Formula	System	Method	Remark	Impurity segregation energy with respect to the substitutional position in bulk Ru (negative = attractive) [eV]
Mo at the (10-12)[1-210] symmetric tilt grain boundary in hcp Ru	substituting on the most compressed Ru site, one solute atom per 0.69 nm²	r²SCAN	this method missed its lab check	-0.02